Calculated properties

Q: What does r2SCAN meta-GGA give for PdLi2 (space group No. 191)?
A: The mass density is 4.81 g/cm³, the energy relative to competing phases is -23 meV atom⁻¹, the atomisation energy per atom is 2.76 eV/atom and the density of states at the Fermi level is 0.23 per eV per atom.

Q: What does r2SCAN meta-GGA give for MgS (space group F-43m)?
A: The bulk elastic modulus is 60 GPa.
When MgS (Fm-3m) is measured, the bulk modulus is 78.9 GPa.

Q: What does r2SCAN meta-GGA give for fcc mercury?
A: The formation energy per atom is 0.02 eV/atom.

Task: estimate the r2SCAN meta-GGA result for AgNi8Sc3 (space group No. 160).
Answer: calculated VBM–CBM gap 0.00 eV

Q: What does r2SCAN meta-GGA give for the (211) surface of SrAu3Ga4 (space group P4/mmm)?
A: The specific surface energy is 0.85 J/m2.

Task: estimate the r2SCAN+rVV10 result for Sc6SbSe5 (space group No. 12).
Answer: shear modulus G 46 GPa and modulus of elasticity in tension 116 GPa

Q: What does r2SCAN meta-GGA give for Ti3SbN (space group No. 74)?
A: The bulk elastic modulus is 169 GPa.

Q: What does r2SCAN+rVV10 give for a (11-1) slab of SiPO5H (space group No. 14)?
A: The specific surface energy is 0.84 J/m2.